Task: estimate the TASK on r2SCAN geometries result for cubic SrTiO3 (Pm-3m) with Ta on 6.25% of the Ti sites (1.0×10²¹ cm⁻³) (periodic array of neutral dopants, at the undoped r2SCAN lattice, no spin-orbit coupling) (remark: not checked against measurements; forms that distort the whole host were lower).
Answer: Fermi-surface band velocity as a fraction of the undoped band's, corrected for folding by the dopant superlattice 1.01, spectral weight of the unfolded band at the Fermi surface 99 %, proportion of the band's wavefunction weight on Ta sites at E = E_F 2.6 % and percentage contribution of the replaced atom to the undoped band at the Fermi level 6.1 %

Task: estimate the DFT (r2SCAN) result for the P-4m2 phase of Si3Ge with antimony substituted for 0.521% of its silicon atoms (1.9×10²⁰ dopants per cm³) (ordered alloy host, neutral dopants in a periodic supercell, site with 2 Si and 2 Ge neighbors, lattice fixed at undoped r2SCAN values, C_2v site, without spin-orbit coupling) (remark: not checked against measurements; another form is close in energy, and other methods may prefer it).
Answer: Fermi-surface band velocity as a fraction of the undoped band's, corrected for folding by the dopant superlattice 0.99, spectral weight of the unfolded band at the Fermi surface 99 %, proportion of the band's wavefunction weight on Sb sites at E = E_F 1.5 % and percentage contribution of the replaced atom to the undoped band at the Fermi level 0.4 %

Q: What does HSE06 on r2SCAN geometries give for heavily doped InAs (F-43m) with 3.12% substitution of In by Sc ([Sc] = 5.6×10²⁰ cm⁻³) (periodic doping, neutral charge state, lattice vectors held at pristine r2SCAN+rVV10 values, SOC off) (remark: not checked against measurements)?
A: The folding-corrected conduction band slope dE/dk relative to the undoped band's, at the energy one electron per dopant would fill up to is 0.91, the retained spectral weight (unfolded conduction band, at the level for 1 electron/dopant) is 88 %, the Sc-projected weight of the conduction band at the E_F expected for one electron per dopant is 3.3 % and the projected weight of the undoped conduction band on the atom to be replaced, at the level one electron per dopant would reach is 1.9 %.

Q: What does TASK on r2SCAN geometries give for cubic BN (F-43m) doped with Se on 1.56% of the N sites (1.3×10²¹ cm⁻³) (neutral dopants on a regular lattice, r2SCAN cell of the dopant-free crystal, SOC off) (remark: not checked against measurements)?
A: The Fermi-surface band velocity as a fraction of the undoped band's, corrected for folding by the dopant superlattice is 0.99, the spectral weight of the unfolded band at the Fermi surface is 91 %, the proportion of the band's wavefunction weight on Se sites at E = E_F is 4.0 % and the percentage contribution of the replaced atom to the undoped band at the Fermi level is 0.6 %.

Q: What does DFT (r2SCAN) give for Ce-doped MgZnO2 (Pmc2₁), 6.25% Ce_Mg, 1.3×10²¹ cm⁻³ (ordered alloy, neutral dopants in a periodic supercell, undoped r2SCAN lattice parameters, without SOC) (remark: not checked against measurements; dopant states pin the Fermi level, so the carrier count is an estimate)?
A: The folding-corrected conduction band slope dE/dk relative to the undoped band's, at the energy one electron per dopant would fill up to is 0.94, the retained spectral weight (unfolded conduction band, at the level for 1 electron/dopant) is 86 %, the Ce-projected weight of the conduction band at the E_F expected for one electron per dopant is 12 % and the projected weight of the undoped conduction band on the atom to be replaced, at the level one electron per dopant would reach is 0.6 %.

Q: What does DFT (r2SCAN) give for S-doped 4H-SiC (P6₃mc, 1.56% of Si sites substituted, 7.6×10²⁰ cm⁻³) (supercell with periodic neutral dopants, hexagonal site, 4 nearest-neighbour C, lattice vectors of the undoped host (r2SCAN), site symmetry m, scalar-relativistic (no SOC)) (remark: not checked against measurements; another form is close in energy, and other methods may prefer it)?
A: The folding-corrected conduction band slope dE/dk relative to the undoped band's, at the energy one electron per dopant would fill up to is 1.03, the retained spectral weight (unfolded conduction band, at the level for 1 electron/dopant) is 77 %, the S-projected weight of the conduction band at the E_F expected for one electron per dopant is 2.9 % and the projected weight of the undoped conduction band on the atom to be replaced, at the level one electron per dopant would reach is 1.2 %.

Q: What does TASK on r2SCAN geometries give for AlAs (F-43m) with Ge on 1.56% of the As sites (3.4×10²⁰ cm⁻³) (periodic array of neutral dopants, at the undoped r2SCAN lattice, no spin-orbit coupling) (remark: not checked against measurements; its carriers are neither clearly free nor bound)?
A: The normalised unfolded VB group velocity vs. the undoped VB, at the one-hole-per-dopant Fermi level is 0.79, the unfolded valence-band spectral weight retained at the filling level for one hole per dopant atom is 55 %, the percentage of valence-band character on Ge at the hole Fermi level for one hole per dopant is 19 % and the undoped valence-band weight on the to-be-substituted atom at E_F for a hole density equal to the dopant density is 1.3 %.

Q: What does TASK on r2SCAN geometries give for heavily doped AlP (F-43m) with 1.56% substitution of Al by Be ([Be] = 3.8×10²⁰ cm⁻³) (neutral dopants on a regular lattice, r2SCAN cell of the dopant-free crystal, SOC off) (remark: not checked against measurements)?
A: The Fermi-surface band velocity as a fraction of the undoped band's, corrected for folding by the dopant superlattice is 0.96, the spectral weight of the unfolded band at the Fermi surface is 92 %, the proportion of the band's wavefunction weight on Be sites at E = E_F is 0.9 % and the percentage contribution of the replaced atom to the undoped band at the Fermi level is 0.2 %.

Q: What does LAK on r2SCAN geometries give for GaAs (F-43m) with P on 6.25% of the As sites (1.4×10²¹ cm⁻³) (periodic array of neutral dopants, at the undoped r2SCAN lattice, no spin-orbit coupling) (remark: not checked against measurements)?
A: The folding-corrected conduction band slope dE/dk relative to the undoped band's, at the energy one electron per dopant would fill up to is 0.99, the retained spectral weight (unfolded conduction band, at the level for 1 electron/dopant) is 99 %, the P-projected weight of the conduction band at the E_F expected for one electron per dopant is 3.0 % and the projected weight of the undoped conduction band on the atom to be replaced, at the level one electron per dopant would reach is 2.4 %.

Task: estimate the LAK on r2SCAN geometries result for the P-4m2 phase of GaAlAs2 with carbon substituted for 1.56% of its arsenic atoms (3.4×10²⁰ dopants per cm³) (ordered alloy, neutral dopants in a periodic supercell, undoped r2SCAN lattice parameters, without SOC) (remark: not checked against measurements).
Answer: Fermi-surface band velocity as a fraction of the undoped band's, corrected for folding by the dopant superlattice 0.98, spectral weight of the unfolded band at the Fermi surface 98 %, proportion of the band's wavefunction weight on C sites at E = E_F 0.9 % and percentage contribution of the replaced atom to the undoped band at the Fermi level 1.2 %

Q: What does DFT (r2SCAN) give for heavily doped ZnSe (F-43m) with 1.56% substitution of Se by Br ([Br] = 3.4×10²⁰ cm⁻³) (neutral dopants on a regular lattice, r2SCAN cell of the dopant-free crystal, SOC off) (remark: not checked against measurements)?
A: The Fermi-surface band velocity as a fraction of the undoped band's, corrected for folding by the dopant superlattice is 0.99, the spectral weight of the unfolded band at the Fermi surface is 98 %, the proportion of the band's wavefunction weight on Br sites at E = E_F is 1.1 % and the percentage contribution of the replaced atom to the undoped band at the Fermi level is 0.9 %.

Task: estimate the LAK on r2SCAN+rVV10 geometries result for ruthenium-doped 2H-MoSe2 (P63/mmc) at a doping level of 6.7×10²⁰ atoms/cm³ (4.17% Mo-site substitution) (bulk van der Waals crystal, ordered neutral dopants, lattice fixed at undoped-host r2SCAN+rVV10 values, mm2 (C2v) site, without spin-orbit coupling) (remark: not checked against measurements; another form is close in energy, and other methods may prefer it).
Answer: folding-corrected conduction band slope dE/dk relative to the undoped band's, at the energy one electron per dopant would fill up to 0.98, retained spectral weight (unfolded conduction band, at the level for 1 electron/dopant) 76 %, Ru-projected weight of the conduction band at the E_F expected for one electron per dopant 2.7 % and projected weight of the undoped conduction band on the atom to be replaced, at the level one electron per dopant would reach 3.1 %

Task: estimate the LAK on r2SCAN geometries result for Sn-doped BAs (F-43m, 3.12% of B sites substituted, 1.1×10²¹ cm⁻³) (neutral dopants on a regular lattice, r2SCAN cell of the dopant-free crystal, SOC off) (remark: not checked against measurements).
Answer: Fermi-surface band velocity as a fraction of the undoped band's, corrected for folding by the dopant superlattice 0.96, spectral weight of the unfolded band at the Fermi surface 80 %, proportion of the band's wavefunction weight on Sn sites at E = E_F 7.6 % and percentage contribution of the replaced atom to the undoped band at the Fermi level 1.4 %

Q: What does LAK on r2SCAN+rVV10 geometries give for γ-InSe (R3m) with 2 % of the Se atoms substituted by Cl, i.e. 3.4×10²⁰ Cl per cm³ (bulk layered crystal, neutral dopants (q = 0) in a periodic array, site coordinated by 3 In in the higher-z half of its layer, cell vectors fixed at the undoped r2SCAN+rVV10 lattice, no spin-orbit interaction) (remark: not checked against measurements)?
A: The Fermi-surface band velocity as a fraction of the undoped band's, corrected for folding by the dopant superlattice is 0.93, the spectral weight of the unfolded band at the Fermi surface is 76 %, the proportion of the band's wavefunction weight on Cl sites at E = E_F is 4.4 % and the percentage contribution of the replaced atom to the undoped band at the Fermi level is 0.7 %.

Task: estimate the HSE06 on r2SCAN geometries result for heavily doped GaP (F-43m) with 3.12% substitution of Ga by Tl ([Tl] = 7.7×10²⁰ cm⁻³) (neutral dopants on a regular lattice, r2SCAN cell of the dopant-free crystal, SOC off) (remark: not checked against measurements).
Answer: folding-corrected conduction band slope dE/dk relative to the undoped band's, at the energy one electron per dopant would fill up to 0.99, retained spectral weight (unfolded conduction band, at the level for 1 electron/dopant) 96 %, Tl-projected weight of the conduction band at the E_F expected for one electron per dopant 2.8 % and projected weight of the undoped conduction band on the atom to be replaced, at the level one electron per dopant would reach 1.9 %

Task: estimate the DFT (r2SCAN) result for cubic ZnS (F-43m) doped with Br on 6.25% of the S sites (1.6×10²¹ cm⁻³) (neutral dopants on a regular lattice, r2SCAN cell of the dopant-free crystal, SOC off) (remark: not checked against measurements).
Answer: Fermi-surface band velocity as a fraction of the undoped band's, corrected for folding by the dopant superlattice 1.02, spectral weight of the unfolded band at the Fermi surface 91 %, proportion of the band's wavefunction weight on Br sites at E = E_F 2.0 % and percentage contribution of the replaced atom to the undoped band at the Fermi level 3.3 %

Task: estimate the LAK on r2SCAN geometries result for heavily doped InSb (F-43m) with 1.56% substitution of In by Ge ([Ge] = 2.3×10²⁰ cm⁻³) (periodic doping, neutral charge state, lattice vectors held at pristine r2SCAN+rVV10 values, SOC off) (remark: not checked against measurements; its carriers are neither clearly free nor bound).
Answer: folding-corrected conduction band slope dE/dk relative to the undoped band's, at the energy one electron per dopant would fill up to 0.98, retained spectral weight (unfolded conduction band, at the level for 1 electron/dopant) 90 %, Ge-projected weight of the conduction band at the E_F expected for one electron per dopant 1.7 % and projected weight of the undoped conduction band on the atom to be replaced, at the level one electron per dopant would reach 0.8 %

Task: estimate the LAK on r2SCAN geometries result for crystalline germanium (Fd-3m) with 3.4×10²⁰ cm⁻³ of beryllium impurities occupying 0.781% of the lattice sites (periodically repeated neutral dopants, lattice constants fixed at the undoped r2SCAN values, no SOC, L-point conduction band edge) (remark: not checked against measurements).
Answer: Fermi-surface band velocity as a fraction of the undoped band's, corrected for folding by the dopant superlattice 0.99, spectral weight of the unfolded band at the Fermi surface 86 %, proportion of the band's wavefunction weight on Be sites at E = E_F 2.2 % and percentage contribution of the replaced atom to the undoped band at the Fermi level 0.8 %

Task: estimate the TASK on r2SCAN geometries result for the P-4m2 phase of InAlP2 with beryllium substituted for 6.25% of its indium atoms (6.8×10²⁰ dopants per cm³) (ordered alloy, neutral dopants in a periodic supercell, undoped r2SCAN lattice parameters, without SOC) (remark: not checked against measurements).
Answer: Fermi-surface band velocity as a fraction of the undoped band's, corrected for folding by the dopant superlattice 0.99, spectral weight of the unfolded band at the Fermi surface 97 %, proportion of the band's wavefunction weight on Be sites at E = E_F 0.7 % and percentage contribution of the replaced atom to the undoped band at the Fermi level 1.0 %

Q: What does DFT (r2SCAN) give for MgZnO2 (Pmc21) with Si on 12.5% of the Mg sites (2.6×10²¹ cm⁻³) (ordered alloy, periodic array of neutral dopants, at the undoped r2SCAN lattice, no spin-orbit coupling) (remark: not checked against measurements)?
A: The Fermi-surface band velocity as a fraction of the undoped band's, corrected for folding by the dopant superlattice is 0.87, the spectral weight of the unfolded band at the Fermi surface is 86 %, the proportion of the band's wavefunction weight on Si sites at E = E_F is 1.4 % and the percentage contribution of the replaced atom to the undoped band at the Fermi level is 0.9 %.

Q: What does TASK on r2SCAN geometries give for heavily doped InSb (F-43m) with 3.12% substitution of In by Ca ([Ca] = 4.5×10²⁰ cm⁻³) (periodic doping, neutral charge state, lattice vectors held at pristine r2SCAN+rVV10 values, SOC off) (remark: not checked against measurements)?
A: The Fermi-surface band velocity as a fraction of the undoped band's, corrected for folding by the dopant superlattice is 0.87, the spectral weight of the unfolded band at the Fermi surface is 91 %, the proportion of the band's wavefunction weight on Ca sites at E = E_F is 1.5 % and the percentage contribution of the replaced atom to the undoped band at the Fermi level is 0.6 %.

Q: What does LAK on r2SCAN geometries give for crystalline silicon (Fd-3m) with 7.7×10²⁰ cm⁻³ of beryllium impurities occupying 1.56% of the lattice sites (neutral dopants on a regular lattice, r2SCAN cell of the dopant-free crystal, SOC off) (remark: not checked against measurements; the mass is rough, as the band is strongly mixed)?
A: The Fermi-surface band velocity as a fraction of the undoped band's, corrected for folding by the dopant superlattice is 0.95.

Task: estimate the DFT (r2SCAN) result for heavily doped CdTe (F-43m) with 1.56% substitution of Cd by Al ([Al] = 2.3×10²⁰ cm⁻³) (periodic doping, neutral charge state, lattice vectors held at pristine r2SCAN+rVV10 values, SOC off) (remark: not checked against measurements).
Answer: Fermi-surface band velocity as a fraction of the undoped band's, corrected for folding by the dopant superlattice 0.99, spectral weight of the unfolded band at the Fermi surface 94 %, proportion of the band's wavefunction weight on Al sites at E = E_F 2.0 % and percentage contribution of the replaced atom to the undoped band at the Fermi level 0.7 %

Q: What does LAK on r2SCAN geometries give for ZnO (P63mc) with Ti on 6.25% of the Zn sites (2.6×10²¹ cm⁻³) (periodic array of neutral dopants, at the undoped r2SCAN lattice, site symmetry m, no spin-orbit coupling) (remark: not checked against measurements; another form is close in energy, and other methods may prefer it)?
A: The Fermi-surface band velocity as a fraction of the undoped band's, corrected for folding by the dopant superlattice is 0.96, the spectral weight of the unfolded band at the Fermi surface is 92 %, the proportion of the band's wavefunction weight on Ti sites at E = E_F is 5.6 % and the percentage contribution of the replaced atom to the undoped band at the Fermi level is 2.7 %.